{"formula": "Ag2HgSiSe3S", "sg": "Cm, monoclinic", "xc": "ensemble Monte Carlo (on r²SCAN's valleys corrected by HSE06)", "remark": "with imaginary phonons left out", "drop in electron drift velocity from its peak to its value at twice the peak field [%]": 20, "maximum electron drift velocity [10⁷ cm/s]": 1.191, "electric field to reach 90% of the maximum electron drift velocity [kV/cm]": 25, "electron drift mobility in the field direction from Monte Carlo simulation [cm²/(V s)]": 510, "mean electron energy ⟨E⟩ (F = 100 kV/cm) [eV]": 0.501, "average electron velocity over the first 50 nm at 100 kV/cm [10⁷ cm/s]": 2.24}
{"formula": "Ag3SbS4", "sg": "Pmn21, orthorhombic", "xc": "ensemble Monte Carlo (on r²SCAN's valleys corrected by HSE06)", "drop in electron drift velocity from its peak to its value at twice the peak field [%]": 20, "maximum electron drift velocity [10⁷ cm/s]": 1.40, "electric field to reach 90% of the maximum electron drift velocity [kV/cm]": 21, "electron drift mobility in the field direction from Monte Carlo simulation [cm²/(V s)]": 860, "field E_peak of maximum electron drift velocity [kV/cm]": 32, "mean electron energy ⟨E⟩ (F = 20 kV/cm) [eV]": 0.106}
{"formula": "Cu2Ga2Se3S", "sg": "C2", "xc": "ensemble Monte Carlo (on r²SCAN's valleys corrected by HSE06)", "drop in electron drift velocity from its peak to its value at twice the peak field [%]": 32, "maximum electron drift velocity [10⁷ cm/s]": 1.80, "electric field to reach 90% of the maximum electron drift velocity [kV/cm]": 12, "electron drift mobility in the field direction from Monte Carlo simulation [cm²/(V s)]": 1900, "field E_peak of maximum electron drift velocity [kV/cm]": 16, "mean electron energy ⟨E⟩ (F = 100 kV/cm) [eV]": 0.782}
{"formula": "Cu2ZnSiSe2S2", "sg": "C2", "xc": "ensemble Monte Carlo (on r²SCAN's valleys corrected by HSE06)", "drop in electron drift velocity from its peak to its value at twice the peak field [%]": 19, "maximum electron drift velocity [10⁷ cm/s]": 1.56, "electric field to reach 90% of the maximum electron drift velocity [kV/cm]": 26, "electron drift mobility in the field direction from Monte Carlo simulation [cm²/(V s)]": 730, "mean electron energy ⟨E⟩ (F = 100 kV/cm) [eV]": 0.497, "average electron velocity over the first 50 nm at 100 kV/cm [10⁷ cm/s]": 2.61}
{"formula": "MgZn3Se4", "sg": "I-42m", "xc": "ensemble Monte Carlo (on r²SCAN's valleys corrected by HSE06)", "drop in electron drift velocity from its peak to its value at twice the peak field [%]": 31, "maximum electron drift velocity [10⁷ cm/s]": 1.80, "electric field to reach 90% of the maximum electron drift velocity [kV/cm]": 32, "electron drift mobility in the field direction from Monte Carlo simulation [cm²/(V s)]": 640, "field E_peak of maximum electron drift velocity [kV/cm]": 41, "mean electron energy ⟨E⟩ (F = 20 kV/cm) [eV]": 0.064}
{"formula": "AgAl3As2Te2", "sg": "P-4m2, tetragonal", "xc": "ensemble Monte Carlo (on r²SCAN's valleys corrected by HSE06)", "drop in electron drift velocity from its peak to its value at twice the peak field [%]": 17, "maximum electron drift velocity [10⁷ cm/s]": 1.26, "electric field to reach 90% of the maximum electron drift velocity [kV/cm]": 44, "electron drift mobility in the field direction from Monte Carlo simulation [cm²/(V s)]": 430, "mean electron energy ⟨E⟩ (F = 100 kV/cm) [eV]": 0.271, "average electron velocity over the first 50 nm at 100 kV/cm [10⁷ cm/s]": 1.61}
{"formula": "Sr3As4", "sg": "Fdd2, orthorhombic", "xc": "ensemble Monte Carlo (on r²SCAN's valleys corrected by HSE06)", "drop in electron drift velocity from its peak to its value at twice the peak field [%]": 14, "maximum electron drift velocity [10⁷ cm/s]": 0.48, "electric field to reach 90% of the maximum electron drift velocity [kV/cm]": 58, "electron drift mobility in the field direction from Monte Carlo simulation [cm²/(V s)]": 100, "mean electron energy ⟨E⟩ (F = 20 kV/cm) [eV]": 0.047, "average electron velocity over the first 50 nm at 20 kV/cm [10⁷ cm/s]": 0.18}
{"formula": "CdAsP", "sg": "I212121, orthorhombic", "xc": "ensemble Monte Carlo (on r²SCAN's valleys corrected by HSE06)", "drop in electron drift velocity from its peak to its value at twice the peak field [%]": 24, "maximum electron drift velocity [10⁷ cm/s]": 0.93, "electric field to reach 90% of the maximum electron drift velocity [kV/cm]": 17, "electron drift mobility in the field direction from Monte Carlo simulation [cm²/(V s)]": 600, "field E_peak of maximum electron drift velocity [kV/cm]": 23, "mean electron energy ⟨E⟩ (F = 100 kV/cm) [eV]": 0.762}